DFT results

Formula  Functional  Remark  Thermochemical onset at 0 K [eV]
gas-phase dissociative ionization e⁻ + SiH(NEt2)2 → Si(NEt2)2⁺ + H + 2 e⁻  PBE0-D3(BJ)//ωB97X-D3(BJ)  not checked against measurements  8.90
gas-phase dissociative ionization e⁻ + Si(GeH3)(OMe)3 → Si(OMe)3⁺ + GeH3 + 2 e⁻  ωB97M-V//ωB97X-D3(BJ)  not checked against measurements  9.29